Calculated properties

Crystal & Space group & Method & Result & experiment \\
\hline
tetragonal LiPt$_2$Ga$_4$ & P4/mmm & r2SCAN meta-GGA & crystallographic density D$_x$ 10.29 g/cm³; E$_{compound}$ − E$_{competing}$ phases 5 meV per atom; cohesive energy (E$_{coh}$) 4.13 eV atom⁻¹; density of states at the Fermi level 0.32 per eV per atom & - \\
CrCsO2 & No. 33 & r2SCAN+U & crystallographic density D$_x$ 4.84 g/cm³; E$_{compound}$ − E$_{competing}$ phases 167 meV per atom & - \\
monoclinic ThCoRuB$_2$ & C2/c & r2SCAN meta-GGA & crystallographic density D$_x$ 10.04 g/cm³; cohesive energy (E$_{coh}$) 6.40 eV atom⁻¹; density of states at the Fermi level 0.44 per eV per atom & - \\
orthorhombic yttrium bromide (YBr$_3$) & Fddd & r2SCAN+D4 & crystallographic density D$_x$ 3.81 g/cm³ & YBr3 (FeCl3 type, R-3): density = 3.95 g/cm³ \\
Fe3Co3Si2 & Pn-3m & r2SCAN+rVV10 & crystallographic density D$_x$ 7.72 g/cm³; E$_{compound}$ − E$_{competing}$ phases -16 meV per atom; cohesive energy (E$_{coh}$) 5.32 eV atom⁻¹; density of states at the Fermi level 0.18 per eV per atom & - \\
Cs2Hg3S4 & Ibam & DFT (PBE) & crystallographic density D$_x$ 5.85 g/cm³; E$_{compound}$ − E$_{competing}$ phases -20 meV per atom; cohesive energy (E$_{coh}$) 2.17 eV atom⁻¹ & - \\
tetragonal CsMnO$_2$ & I4$_1$/amd & r2SCAN+U & crystallographic density D$_x$ 4.57 g/cm³; density of states at the Fermi level 0.29 per eV per atom & - \\
orthorhombic CaZn$_2$N$_2$ & Ibca & r2SCAN meta-GGA & crystallographic density D$_x$ 4.79 g/cm³; E$_{compound}$ − E$_{competing}$ phases 189 meV per atom; cohesive energy (E$_{coh}$) 3.28 eV atom⁻¹ & - \\
monoclinic RbGaRh$_2$Se$_6$ & C2/m & r2SCAN+rVV10 & crystallographic density D$_x$ 5.06 g/cm³; cohesive energy (E$_{coh}$) 3.77 eV atom⁻¹; density of states at the Fermi level 0.514 per eV per atom & - \\
LiMgAlF6 & P-31c & r2SCAN meta-GGA & crystallographic density D$_x$ 3.25 g/cm³; cohesive energy (E$_{coh}$) 5.07 eV atom⁻¹ & - \\
triclinic lithium ferrite (LiFe$_5$O$_8$) & P1 & r2SCAN meta-GGA & crystallographic density D$_x$ 3.72 g/cm³; E$_{compound}$ − E$_{competing}$ phases 123 meV per atom; cohesive energy (E$_{coh}$) 5.05 eV atom⁻¹ & LiFe5O8 (inverse spinel, P4332): density = 4.752 g/cm³ \\
Ba2Cd17 & R-3m & r2SCAN meta-GGA & crystallographic density D$_x$ 7.88 g/cm³; E$_{compound}$ − E$_{competing}$ phases 12 meV per atom; cohesive energy (E$_{coh}$) 1.38 eV atom⁻¹; density of states at the Fermi level 0.39 per eV per atom & - \\